Computed values

gaseous GeCl(OH), name: chloro(hydroxo)germanium by ωB97X-D3(BJ) → Ge Hirshfeld charge 0.40 e, Cl Hirshfeld charge -0.23 e, net Hirshfeld charge of the hydroxide ligand -0.17 e
gaseous GeCl3(NEtMe)⁻, doublet, anion of: trichloro(ethylmethylamino)germane by ωB97X-D3(BJ) → Ge Hirshfeld charge 0.29 e, minimum Hirshfeld charge on a single Cl atom -0.35 e, highest Hirshfeld charge on any Cl atom -0.29 e, net Hirshfeld charge on the ethylmethylamide ligand -0.32 e, Hirshfeld ρs(Ge) 0.44, minimum Cl atomic spin population (Hirshfeld) 0.08
gaseous GeCl3I⁻, doublet, anion of: trichloroiodogermane by ωB97X-D3(BJ) → Ge Hirshfeld charge 0.20 e, minimum Hirshfeld charge on a single Cl atom -0.31 e, highest Hirshfeld charge on any Cl atom -0.27 e, I Hirshfeld charge -0.36 e, Hirshfeld ρs(Ge) 0.31, minimum Cl atomic spin population (Hirshfeld) 0.07
gaseous GeMe2(tBu)⁻, singlet, anion of: (tert-butyl)dimethylgermanium by ωB97X-D3(BJ) → Ge Hirshfeld charge -0.10 e, net charge on each methyl ligand from Hirshfeld population analysis -0.27 e, Hirshfeld charge on the tert-butyl group -0.36 e
gaseous GeH3(iBu), name: isobutylgermane by ωB97X-D3(BJ) → Ge Hirshfeld charge 0.27 e, Hirshfeld partial charge of each terminal H ligand at the Ge center -0.07 e, Hirshfeld charge on the isobutyl ligand -0.06 e
gaseous GeEt2⁺, doublet, cation of: diethylgermanium by ωB97X-D3(BJ) → Ge Hirshfeld charge 0.68 e, Hirshfeld charge q(Et) of each ethyl ligand 0.16 e, Hirshfeld ρs(Ge) 0.67, Hirshfeld spin population on each ethyl ligand 0.17
gaseous GeMe2F2, name: difluorodimethylgermane by ωB97X-D3(BJ) → Ge Hirshfeld charge 0.56 e, net charge on each methyl ligand from Hirshfeld population analysis -0.03 e, Hirshfeld (stockholder) charge of each F atom -0.25 e
gaseous GeOI2⁻, doublet, anion of: diiodooxogermanium by ωB97X-D3(BJ) → Ge Hirshfeld charge 0.15 e, O Hirshfeld charge -0.53 e, Hirshfeld (stockholder) charge of each I atom -0.31 e, Hirshfeld ρs(Ge) 0.40, Hirshfeld ρs(O) 0.23, Hirshfeld atomic spin population of each I 0.19
gaseous GeFBr2⁻, singlet, anion of: dibromofluorogermyl radical by ωB97X-D3(BJ) → Ge Hirshfeld charge 0.09 e, F Hirshfeld charge -0.33 e, Hirshfeld (stockholder) charge of each Br atom -0.38 e
gaseous GeO(OH), name: hydroxooxogermanium by ωB97X-D3(BJ) → Ge Hirshfeld charge 0.50 e, net Hirshfeld charge on the single-atom oxygen ligand of the central germanium -0.36 e, net Hirshfeld charge of the hydroxide ligand -0.14 e, Hirshfeld ρs(Ge) 0.39, Hirshfeld spin population on the terminal O atom bonded to the central Ge 0.52, Hirshfeld spin on the coordinated OH group 0.09
gaseous GeH3(CF3), name: (trifluoromethyl)germane by ωB97X-D3(BJ) → Ge Hirshfeld charge 0.30 e, Hirshfeld (stockholder) charge of each H atom -0.04 e, Hirshfeld partial charge of the trifluoromethyl (CF₃) ligand -0.17 e
gaseous GeCl2Br⁺, singlet, cation of: bromodichlorogermyl radical by ωB97X-D3(BJ) → Ge Hirshfeld charge 0.63 e, Hirshfeld (stockholder) charge of each Cl atom 0.09 e, Br Hirshfeld charge 0.18 e
gaseous GeF(NH2)3, name: triaminofluorogermane by ωB97X-D3(BJ) → Ge Hirshfeld charge 0.57 e, F Hirshfeld charge -0.28 e, charge on each amido ligand (Hirshfeld) -0.10 e
gaseous GeCl3(NiPr2)⁺, doublet, cation of: trichloro(diisopropylamino)germane by ωB97X-D3(BJ) → Ge Hirshfeld charge 0.49 e, Hirshfeld (stockholder) charge of each Cl atom -0.04 e, Hirshfeld charge on the diisopropylamido ligand 0.59 e, Hirshfeld ρs(Ge) 0.03, Hirshfeld atomic spin population of each Cl 0.01, Hirshfeld spin population on the diisopropylamido ligand 0.95
gaseous GeCl3(OEt)⁻, doublet, anion of: trichloro(ethoxy)germane by ωB97X-D3(BJ) → Ge Hirshfeld charge 0.29 e, minimum Hirshfeld charge on a single Cl atom -0.36 e, highest Hirshfeld charge on any Cl atom -0.28 e, stockholder (Hirshfeld) charge on the EtO ligand -0.31 e, Hirshfeld ρs(Ge) 0.43, minimum Cl atomic spin population (Hirshfeld) 0.09
gaseous GeCl2(NMe2)⁻, singlet, anion of: dichloro(dimethylamido)germanium by ωB97X-D3(BJ) → Ge Hirshfeld charge 0.09 e, minimum Hirshfeld charge on a single Cl atom -0.39 e, highest Hirshfeld charge on any Cl atom -0.34 e, dimethylamido ligand charge (Hirshfeld) -0.36 e
gaseous GeH3(OtBu)⁺, doublet, cation of: (tert-butoxy)germane by ωB97X-D3(BJ) → Ge Hirshfeld charge 0.50 e, Hirshfeld partial charge of each terminal H ligand at the Ge center -0.01 e, q_Hirshfeld(OtBu) 0.53 e, Hirshfeld ρs(Ge) 0.02, Hirshfeld spin population ρ_spin of each single-atom H substituent on the central Ge 0.01, net spin population on the t-butoxy moiety from Hirshfeld partitioning 0.96
gaseous GeMe3(NEt2)⁺, doublet, cation of: (diethylamino)trimethylgermane by ωB97X-D3(BJ) → Ge Hirshfeld charge 0.49 e, net charge on each methyl ligand from Hirshfeld population analysis 0.00 e, sum of Hirshfeld atomic charges over the diethylamido ligand 0.52 e, Hirshfeld ρs(Ge) 0.02, spin population (Hirshfeld) of each Me ligand 0.02, Hirshfeld spin population of the diethylamido group 0.95
gaseous GeMeF2, name: difluoro(methyl)germanium by ωB97X-D3(BJ) → Ge Hirshfeld charge 0.49 e, Hirshfeld charge of the methyl ligand 0.01 e, Hirshfeld (stockholder) charge of each F atom -0.25 e, Hirshfeld ρs(Ge) 0.67, spin population on the CH₃ ligand from Hirshfeld analysis 0.19, Hirshfeld atomic spin population of each F 0.07
gaseous GeCl(NH2)2⁺, singlet, cation of: diamidochlorogermanium by ωB97X-D3(BJ) → Ge Hirshfeld charge 0.74 e, Cl Hirshfeld charge 0.04 e, charge on each amido ligand (Hirshfeld) 0.11 e
gaseous GeCl2(NH2)2⁺, doublet, cation of: diaminodichlorogermane by ωB97X-D3(BJ) → Ge Hirshfeld charge 0.57 e, Hirshfeld (stockholder) charge of each Cl atom 0.00 e, charge on each amido ligand (Hirshfeld) 0.22 e, Hirshfeld ρs(Ge) 0.01, Hirshfeld atomic spin population of each Cl 0.00, ρ_spin(Hirshfeld) per NH₂ ligand 0.50
gaseous Ge(allyl)Me3⁺, doublet, cation of: (allyl)trimethylgermane by ωB97X-D3(BJ) → Ge Hirshfeld charge 0.50 e, allyl ligand charge (Hirshfeld) 0.46 e, net charge on each methyl ligand from Hirshfeld population analysis 0.01 e, Hirshfeld ρs(Ge) 0.11, Hirshfeld spin population on the allyl ligand 0.83, spin population (Hirshfeld) of each Me ligand 0.01
gaseous GeCl3(OSiMe3), name: trichloro(trimethylsiloxy)germane by ωB97X-D3(BJ) → Ge Hirshfeld charge 0.50 e, Hirshfeld (stockholder) charge of each Cl atom -0.11 e, Hirshfeld charge on the trimethylsiloxo ligand -0.15 e
gaseous GeCl3(O2CH)⁻, doublet, anion of: trichloro(formato)germane by ωB97X-D3(BJ) → Ge Hirshfeld charge 0.30 e, minimum Hirshfeld charge on a single Cl atom -0.33 e, highest Hirshfeld charge on any Cl atom -0.26 e, Hirshfeld charge on the formato ligand -0.38 e, Hirshfeld ρs(Ge) 0.43, minimum Cl atomic spin population (Hirshfeld) 0.07